First-principles data

formula  symmetry  method  result
CaZn3S4  Amm2  r2SCAN meta-GGA  ρ_calc 3.410 g/cc; average nearest-neighbor distance 2.380 angstrom; lattice parameter a 3.930 angstrom; b-axis length 7.998 angstrom; unit cell dimension c 11.29 angstrom; Ca-site bond length averaged over the 4 nearest neighbours 2.607 angstrom
Be2Pb2P3Sb  C2  r2SCAN meta-GGA  ρ_calc 5.893 g/cc; average nearest-neighbor distance 2.335 angstrom; lattice parameter a 12.62 angstrom; b-axis length 5.681 angstrom; unit cell dimension c 5.652 angstrom; conventional-cell β 115.8 degrees